DFT results

Cu$_2$O(100) with a bridging OH density of 5.6 nm⁻², as a model of the native oxide on Cu, reaction O-H* + Ti(NMe2)4 → O-Ti(NMe2)3* + HNMe2 (Ti(NMe2)4 = tetrakis(dimethylamido)titanium), 1.43 nm² slab cell, gas phase at 10 Pa by transition-state theory on rev-vdW-DF2//r2SCAN+rVV10 (remark: this method missed its lab check on sticking probabilities) => log10 of the site-normalised net rate (s⁻¹) at 150 °C, parallel reactions not considered 3.5, log10 of the site-normalised net rate (s⁻¹) at 250 °C, parallel reactions not considered 2.0, log10 of the site-normalised net rate (s⁻¹) at 350 °C, parallel reactions not considered 1.0, log10 of the site-normalised net rate (s⁻¹) at 450 °C, parallel reactions not considered 0.3
CH$_3$CH$_2$CHC(a) → CH$_3$CHCHC(a) + H(a) on the Ir(211) facet by rev-vdW-DF2 (remark: not checked against measurements) => Δ$_r$E for separately adsorbed species -0.60 eV
H-passivated Si(100)-2×1 (one H on every dimer atom) after H-to-F exchange at an areal density of 1.7 nm⁻², recoil ejection of F from the surface, single trajectory, topmost F bonded to 1 surface Si atom and given 6.778 eV of kinetic energy along the outward normal, 1.18 nm² supercell, T = 0 K by r2SCAN molecular dynamics => outward normal displacement of F at t = 6.78 fs 0.53 Å, outward normal displacement of F at t = 14.87 fs 1.06 Å, outward normal displacement of F at t = 23.87 fs 1.54 Å, outward normal displacement of F at t = 35.87 fs 2.04 Å, outward normal displacement of F at t = 49.37 fs 2.51 Å
Mo(110), with half a layer of O in threefold hollows (2×1), Cl atom (bonded to Si, and to Mo of the surface) of intact adsorbed SiMe3Cl, coverage 0.89 per nm² by r2SCAN ΔSCF on r2SCAN+rVV10 geometries (remark: not checked against measurements; at best metastable, as a reacted form is lower) => core-level Cl 2p3/2 binding-energy shift (relative to Cl bonded to Si in gaseous SiMe3Cl, after adding the adsorbate-free surface's work function) -0.48 eV, initial-state part of the Cl 2p3/2 shift (relative to Cl bonded to Si in gaseous SiMe3Cl, after adding the adsorbate-free surface's work function) 1.90 eV, final-state (screening) part of the Cl 2p3/2 shift (relative to Cl bonded to Si in gaseous SiMe3Cl, after adding the adsorbate-free surface's work function) -2.38 eV